DFT results

phonons alone in r2SCAN, at 300 K predicts that Hf4SnGe3Te4 in P-42m has an electron λ_mfp (300 K, r2SCAN) of 18.1 nm. HSE06 gives Ge1 Pb2 Sn1 Te4 in R3m a ΔH_f of -0.29 eV per atom.